First-principles data

Task: estimate the r2SCAN result for Mg4ZnCdS6 (C2/m) (at 20 GPa).
Answer: static dielectric constant ε0 12.2